r2SCAN+U predicts that CsRb2CeCl6 (P21/c) has a site-projected magnetic moment of Ce of 0.99 μ_B.
r2SCAN+U predicts that LiBaNpF8 (P1) has a site-projected magnetic moment of Np of 1.75 μ_B.
r2SCAN+U+rVV10 predicts that KCrVCl6 (P-31c) has a site-projected magnetic moment of Cr of 2.82 μ_B and a site-projected magnetic moment of V of 2.45 μ_B.
r2SCAN gives Mn3FeRh12 (P4/mmm) a site-projected magnetic moment of Fe of 3.33 μ_B.
r2SCAN gives MnPu2N2Te2 (C2/m) a site-projected magnetic moment of Mn of 3.51 μ_B, a site-projected magnetic moment of Pu of 3.93 μ_B, a site-projected magnetic moment of N of -0.20 μ_B and a site-projected magnetic moment of Te of -0.11 μ_B.
r2SCAN predicts that Ba3YbRu2O9 (P63/mmc) has a site-projected magnetic moment of Yb of 0.85 μ_B.
r2SCAN+U+rVV10 gives NiOCl (Pmmn) a site-projected magnetic moment of Ni of 1.20 μ_B, a site-projected magnetic moment of O of -0.16 μ_B and a site-projected magnetic moment of Cl of -0.07 μ_B.
r2SCAN predicts that Ce2TcNi3Si4 (P-4m2) has a site-projected magnetic moment of Ce of 0.64 μ_B and a site-projected magnetic moment of Tc of 0.08 μ_B.